Simulation summary

rev-vdW-DF2 gives GeH3Cl [Cmc21] a calculated energy gap of 4.42 eV.